According to r2SCAN+rVV10, TcTlRb2I8 in P2/m has an occupied Tc 4d band center relative to the valence band maximum of -2.99 eV, an occupation n_5p per I atom of 5.3 and an occupied I 5p band center relative to the valence band maximum of -2.03 eV.